Computed values

LDA run on CdAl2SnO6 (P-3m1), +1.5% biaxial strain in the (0001) plane finished: calculated energy band gap = 0.00 eV
HSEsol run on ordered Zr0.25Ti0.75O2 (C222) finished: calculated energy band gap = 3.68 eV
PBE run on Hf3CoRu2B3 (Amm2) finished: calculated energy band gap = 0.00 eV
PBEsol run on Ba3Al2Si2 (Immm), -1% biaxial strain in the (001) plane finished: calculated energy band gap = 0.00 eV